First-principles data

Within r2SCAN+rVV10, a shorted capacitor of polar (Pca21) ZrO2 (001) between Mo(110) electrodes (10 cation planes thick, bcc Mo strained to fit the film, abrupt single-domain model, polarization counted from cubic fluorite, planes counted from the interface that the polarization points away from) (remark: not checked against measurements) is found to have a layer-resolved out-of-plane cation–anion polar shift (cation layer 8) of 0.29 Å and a layer-resolved out-of-plane cation–anion polar shift (cation layer 9) of 0.29 Å.